First-principles data

HSEsol gives substitutional bismuth on the tellurium site (Bi_Te) (site 1 of 4) in NbTaZr2Te8 (No. 164) (1/24 substitution) a density of states within about 0.4 eV of the Fermi energy of 0.402 states/eV per atom.

DFT-r2SCAN predicts that substitutional phosphorus on the nitrogen site (P_N) in In3Y9N2 (No. 164) (1/4 substitution) has an a-axis lattice constant of 6.933 Å, a unit-cell parameter c of 8.533 Å, an average distance from the impurity site to the 6 nearest atoms of 2.594 Å and a relative change in volume per atom of 4.383 %.

DFT-PBEsol gives Li substituting for Zn in Mg5ZnGa2 (P63/mmc) (1 in 6) a density of states within about 0.4 eV of the Fermi energy of 0.290 states/eV per atom.

MGGAC predicts that a neutral Ni vacancy in Ni6BSn2 (Fm-3m) (36-atom cell) has a density of states within about 0.4 eV of the Fermi energy of 0.542 states/eV per atom.

r²SCAN+D3(BJ)-ATM gives a neutral Cs vacancy (15-fold site) in Cs2SbSnH (P-1) (30-atom cell, from the pure elements) (remark: doubtful: it includes the strain energy of another functional's geometry) a formation energy E_f of 2.02 eV.

DFT-r2SCAN gives the (110) surface of CoGaGe (F-43m) (9.8 Å film) a vacuum work function of 4.72 eV.

DFT-HSE06 gives the (010) surface of K2Li2HfSe4 (C2/m) (4.0 Å film) an ionization potential (IP) of 5.31 eV.

DFT-PBEsol predicts that Fe4ScAs2(100) (No. 136) (10.4 Å slab) has a mean distance to the closest neighbouring atom of 2.376 Å, a film thickness t from the outermost nuclear positions of 10.05 Å and a separation of the closest pair of atoms of 2.278 Å.

DFT-PBEsol predicts that ZnCo4Hf5(110) (No. 123) (8.9 Å slab) has a vacuum work function of 4.05 eV.

PET-OMat-S (machine-learned potential) gives Ga4NiRh2La (No. 166) a GH of 42.34 GPa, a modulus of elasticity (Hill average) of 112.1 GPa, an elastic tensor component C11 of 186.7 GPa, an elastic tensor component C12 of 92.29 GPa, an elastic tensor component C13 of 68.05 GPa and an elastic tensor component C33 of 142.3 GPa.

DFT-r2SCAN predicts that ZnHg3CdTe5 (No. 160) has an a-axis lattice constant of 4.582 Å, a unit-cell parameter c of 56.19 Å, a mass per unit volume of 6.913 g/cm^3, a mean distance to the closest neighbouring atom of 2.783 Å and a separation of the closest pair of atoms of 2.647 Å.

DFT-r2SCAN predicts that a neutral Si vacancy (site 1 of 2) in Cu2Si (P-62m) (27-atom cell, Si-rich) has a formation energy E_f of 0.09 eV.